Q: What does r²SCAN+rVV10 give for the reaction Hf(NMe2)4 → Hf(NMe2)3* + NMe2* (Hf(NMe2)4 = tetrakis(dimethylamido)hafnium) at a full inhibitor layer of (dimethylamino)dimethyl(octyl)silane (bound by SiMe2(nOct)(NMe2) → SiC12H28N* + ½ H2; 1.9 per nm²), less one molecule per cell, on clean Ru(0001) surface (slab cell with a surface area of 1.57 nm²) (remark: not checked against measurements; the reference layer relaxed to a lower form)?
A: The apparent activation energy relative to the separated reactants is 0.35 eV, the activation barrier from the adsorbed state is 1.58 eV, the ΔETS, inhibited minus uninhibited surface, each at its best site is 3.55 eV and the reaction energy to the adsorbed products, relative to the separated reactants is -0.04 eV.

Task: estimate the optB88-vdW//r²SCAN+rVV10 result for tetrakis(ethylmethylamido)hafnium adsorbed on NH₂-functionalized α-cristobalite SiO₂(101) (4.9 groups nm⁻²) (slab cell with a surface area of 1.63 nm²) (remark: not checked against measurements; the slab has a lower form; the surface is metastable, as it has a lower form).
Answer: molecular adsorption energy (negative if bound) -1.12 eV

Q: What does transition-state theory on optB88-vdW//r²SCAN+rVV10 give for the reaction C2H3O2* + H2O → AcOH + OH* at a full inhibitor layer of acetic acid (bound by AcOH + OH* → C2H3O2* + H2O; 6.7 per nm²) on amorphous HfO₂ film surface with an areal OH density of 6.7/nm² (cell footprint 1.19 nm², gas pressure set to 10 Pa) (remark: r2SCAN+rVV10 missed its lab check on layers' densities and losses; a lower path may exist; an unconfirmed saddle; one patch of a glass that a learned potential made; the loss may only thin the layer; the top comes before the co-reactant splits; with estimated vibrations)?
A: The log10 of the net rate per site in s⁻¹ at 150 °C, ignoring competing reactions is -5.6, the log10 of the net rate per site in s⁻¹ at 250 °C, ignoring competing reactions is -3.6, the log10 of the net rate per site in s⁻¹ at 350 °C, ignoring competing reactions is -2.3 and the log10 of the net rate per site in s⁻¹ at 450 °C, ignoring competing reactions is -1.5.

Q: What does RPBE//r²SCAN+rVV10 give for the reaction AlH3(NMe3) → AlH3* + NMe3* (AlH3(NMe3) = trihydrido(trimethylamine)aluminium) on bare TiN(100) surface (slab cell with a surface area of 1.16 nm²) (remark: r2SCAN+rVV10 missed its lab check on barriers; a lower path may exist; its electronic state is in doubt; the saddle may be that of another motion)?
A: The activation barrier from the adsorbed state is 0.46 eV and the apparent activation energy relative to the separated reactants is -0.41 eV.

Task: estimate the transition-state theory on r²SCAN+rVV10 result for SiH3(NSi2H6) adsorbed on a full inhibitor layer of butanethiol (bound by BuSH → C4H9S* + ½ H2; 6.1 per nm²), less one molecule per cell, on clean W(110) surface (cell footprint 1.48 nm², gas pressure set to 10 Pa) (remark: not checked against measurements; the reference layer relaxed to a lower form; with estimated vibrations).
Answer: log10 of the equilibrium fractional coverage by the intact molecule at 250 °C, ignoring reactions -9.0

Q: What does r²SCAN+rVV10 give for the reaction Ru(EtCp)2 → Ru(EtCp)* + EtCp* (Ru(EtCp)2 = bis(ethylcyclopentadienyl)ruthenium) on amorphous Al₂O₃ with 7.2 × 10¹⁴ F atoms/cm² (slab cell with a surface area of 1.11 nm²) (remark: an unconfirmed saddle; crowded by its periodic images; one patch of a glass that a learned potential made; the saddle may be that of another motion; the slab has a lower form)?
A: The Ru–F separation at the saddle point for the bond that forms is 2.70 Å, the C–Al separation at the saddle point for the bond that forms is 2.03 Å, the Ru-C interatomic distance at the TS geometry (min. of 5 bonds broken in the reaction) is 3.10 Å, the longest ruthenium–carbon distance in the transition state among the 5 such bonds broken in the reaction is 4.72 Å and the lower limit of the transition-state imaginary frequency is 45 1/cm.

Q: What does r²SCAN+rVV10 give for the reaction O-H* + Ru(EtCp)2 → O-Ru(EtCp)* + EtCpH (Ru(EtCp)2 = bis(ethylcyclopentadienyl)ruthenium) at a full inhibitor layer of 3-hexyne (bound by hexyne + H* → C6H11*; 2.7 per nm²), less one molecule per cell, on amorphous MoO₃ surface bearing 4.1 OH groups per square nanometer, a model of the native oxide on Mo metal (slab cell with a surface area of 1.46 nm²) (remark: an unconfirmed saddle; one patch of a glass that a learned potential made)?
A: The Bader net atomic charge of the reacting H at the saddle point is 0.48 e, the Bader net atomic charge of the reacting Ru at the saddle point is 0.84 e and the Bader net atomic charge of the reacting C at the saddle point is -0.19 e.

Q: What does transition-state theory on optB88-vdW//r²SCAN+rVV10 give for bis(hexafluoroacetylacetonato)copper adsorbed on a-Si₃N₄ with 4.3 NH₂/nm² and 4.3 NH/nm² (slab cell with a surface area of 2.33 nm²) (remark: not checked against measurements; a lower, reacted state exists; one patch of a glass that a learned potential made; the slab has a lower form)?
A: The Arrhenius Ea for molecular desorption at 250 °C is 1.76 eV, the log10[k_des,mol (s⁻¹)] at 150 °C is -2.0, the log10[k_des,mol (s⁻¹)] at 250 °C is 2.0, the log10[k_des,mol (s⁻¹)] at 350 °C is 4.7 and the log10[k_des,mol (s⁻¹)] at 450 °C is 6.6.

Q: What does rev-vdW-DF2//r²SCAN+rVV10 give for the reaction CoCp2 → C10H9Co* + H* (by C-H scission; CoCp2 = bis(cyclopentadienyl)cobalt) at a full inhibitor layer of butanethiol (bound by BuSH → C4H9S* + ½ H2; 6.1 per nm²), less one molecule per cell, on clean Co(0001) surface (slab cell with a surface area of 1.47 nm²) (remark: not checked against measurements)?
A: The reaction energy to the adsorbed products, relative to the separated reactants is 0.45 eV.

Task: estimate the transition-state theory on rev-vdW-DF2//r²SCAN+rVV10 result for the reaction HfCp(NMe2)3 → C11H22HfN3* + H* (by C-H scission; HfCp(NMe2)3 = (cyclopentadienyl)tris(dimethylamido)hafnium) at a full inhibitor layer of butyltrihydroxysilane (bound by Si(nBu)(OH)3 → SiC4H11O3* + ½ H2; 5.4 per nm²), less one molecule per cell, on clean Cu(111) surface (cell footprint 1.48 nm², gas pressure set to 10 Pa) (remark: not checked against measurements; a surface atom is drawn up, over an unknown barrier; from a constrained structure, not a true saddle; the inhibitors move aside, over an unknown barrier; the reference layer relaxed to a lower form; with estimated vibrations).
Answer: log10 of the forward rate constant from the adsorbed state (s⁻¹) at 250 °C -21.4

Task: estimate the rev-vdW-DF2//r²SCAN+rVV10 result for the reaction Ru(dmbd)(CO)3 → C9H9O3Ru* + H* (by C-H scission, with the H going to the surface's N; Ru(dmbd)(CO)3 = tricarbonyl(2,3-dimethylbutadiene)ruthenium) on distorted cubic TaN(100), bare (slab cell with a surface area of 1.54 nm²) (remark: r2SCAN+rVV10 missed its lab check on barriers; a structure isn't fully relaxed; includes a rearrangement of the surface; its electronic state is in doubt; the adsorbed molecule has a nearly broken bond; the ideal slab's distortion is peculiar to this cell).
Answer: activation barrier from the adsorbed state 1.53 eV

Q: What does transition-state theory on rev-vdW-DF2//r²SCAN+rVV10 give for the reaction Ru(chd)(C6H5)* + H2 → Ru(C6H5)(H2)* + chd (with the co-reactant's H-H bond parted) on Cu2O(100) with 5.6 bridging OH per nm² (a model of copper's native oxide), carrying the product of Ru(C6H6)(chd) → C12H13Ru* + H* (by C-H scission, and then H2O leaves to the gas, taking the surface's OH with it) (cell footprint 1.43 nm², gas pressure set to 10 Pa) (remark: not checked against measurements; the precursor's own reaction is doubtful; with estimated vibrations)?
A: The Ea,des of the gaseous product at 250 °C (Arrhenius) is 0.53 eV and the lg(k_des/s⁻¹) for gaseous product desorption, T = 250 °C is 11.0.